HgTl2SnI4 (space group C2/m), (010) surface, 11.6 Å film by r2SCAN => ionization potential 5.5 eV
CsAuSe3 (space group C2/c), (110) surface, 11.0 Å film by PBEsol => ionization potential 5.1 eV
Cs2CrF6, film, in (110) orientation,, approx. thickness 13 Å, Cl instead of the outermost F by r2SCAN => ionization potential 6.8 eV
KScSe2, film, in (11-20) orientation,, ~14 Å thick, indexed on the ordered crystal's axes, outermost K replaced by Rb by HSE06 => ionization potential 4.5 eV
VSi2O6(001) (space group C2/c, no. 15), 5.0 Å thick film by HSE12s (remark: doubtful: this k-mesh is coarse for a metal) => ionization potential 8.3 eV
FrLuSe2(11-20) (space group R-3m, no. 166), 4.1 Å thick film by PBEsol => ionization potential 4.9 eV
AgTl2CrCl6(010) (space group C2/m, no. 12), 10.3 Å thick film by HSE06 => ionization potential 7.5 eV
ZrI2, point defect S_I (site 1 of 2) in a sheet, 1 of 24 replaced by PBEsol (remark: doubtful) => ionization potential 4.0 eV
Ba2SrSeO6(110) (space group Fm-3m, no. 225), 8.8 Å thick film by r²SCAN+SOC => ionization potential 4.9 eV
AgIn2AsSe2 (space group I-4m2), (100) surface, 10.7 Å film by HISS+SOC => ionization potential 5.0 eV
CdGa4Sb4S(11-20) (space group R3m, no. 160), 6.4 Å thick film by HSE06 => ionization potential 5.2 eV
KGeO6I (space group P312), (11-20) surface, 5.0 Å film by r2SCAN => ionization potential 6.2 eV
MgSbSe2Br(110) (space group C2/m, no. 12), 11.3 Å thick film by HISS+SOC => ionization potential 6.4 eV
Ga6Te3SeS2 (space group Cm), sheet, 1 layer by HSE06+D3(BJ) (remark: doubtful) => ionization potential 5.7 eV
Mg2Zn3Se2Te3(11-20) (space group R3m, no. 160), 8.5 Å thick film by HISS+SOC => ionization potential 6.1 eV
ScMoO4F (space group C2/m), (001) surface, 14.8 Å film by HISS => ionization potential 10.9 eV